DFT results

triclinic Ca2Ti5O9 (No. 1)
functional: r2SCAN+U
maximum atomic magnetic moment μ_max: 1.06 μ_B
spontaneous magnetization: 0.00 T
min(E_non-FM) − EFM: -111 meV per magnetic atom